Simulation summary

Within r²SCAN+U+rVV10, a (110)-oriented surface of Mo<sub>2</sub>Li<sub>2</sub>O<sub>7</sub> (#2) (remark: perhaps lowered by a distortion) is found to have a surface energy of 0.48 J/m².